First-principles data

Crystal & Space group & Case & Method & Remark & Surface formation energy [J/m2] \\
\hline
Al1 In1 Sb2 & P3m1 & (11-20) face, 4.5 Å thick & r2SCAN meta-GGA & - & 0.42 \\
Hf1 O4 Zr1 & Pmmn & (0 1 0) face, 5.4 Å thick & DFT (PBE) & doubtful: it includes the strain energy of another functional's geometry & 1.62 \\
Ge1 O4 Ti1 & Cmmm & (0 1 0) face, 13.0 Å thick & DFT (PBE) & - & 0.73 \\
Ni1 P3 Si2 & Imm2 & (1 0 0) face, 10.5 Å thick & optB86b-vdW & doubtful: it includes the strain energy of another functional's geometry & 1.13 \\